According to r2SCAN+rVV10, the reaction MoOCl4 → MoOCl3* + Cl* at a full inhibitor layer of butanethiol (bound by BuSH → C4H9S* + ½ H2; 6.1 per nm²) on pristine W(110) (1.48 nm² supercell) (remark: not checked against measurements; the inhibitors move aside, over an unknown barrier) has an energy change of reaction from isolated reactants to adsorbed products of -1.33 eV.